Computed values

Ag6GaSn (P-6m2, no. 187) was studied in PET-OMat-S (machine-learned potential), where its c44 equals 10.03 GPa, its highest Γ-point phonon frequency of the simulation cell equals 142.3 cm-1, its Poisson's ratio ν_H in the Hill approximation equals 0.434, its polycrystalline longitudinal elastic wave velocity v_l equals 3.057 km s⁻¹, its polycrystalline shear wave velocity equals 1.046 km s⁻¹ and its Debye temperature derived from elastic moduli equals 133.8 K.

Cs4TlIn3I8 (P-3m1, no. 164) was studied in PET-OMAD-S (machine-learned potential), where its c44 equals 9.59 GPa, its highest Γ-point phonon frequency of the simulation cell equals 75.00 cm-1, its ΔH_mix relative to CsTlI2 (P-3m1) and CsInI2 (P-3m1) equals -0.234 meV/atom, its Poisson's ratio ν_H in the Hill approximation equals 0.347, its polycrystalline longitudinal elastic wave velocity v_l equals 1.981 km s⁻¹ and its polycrystalline shear wave velocity equals 0.959 km s⁻¹.

W3CrMo2N6 (R3, no. 146) was studied in PET-OMat-S (machine-learned potential), where its c44 equals 268.7 GPa, its highest Γ-point phonon frequency of the simulation cell equals 606.0 cm-1, its Poisson's ratio ν_H in the Hill approximation equals 0.233, its polycrystalline longitudinal elastic wave velocity v_l equals 7.096 km s⁻¹, its polycrystalline shear wave velocity equals 4.188 km s⁻¹ and its Debye temperature derived from elastic moduli equals 644.6 K.

Within PET-OMat-S (machine-learned potential), HfTiBN (R3m, no. 160) is found to have a c44 of 146.3 GPa.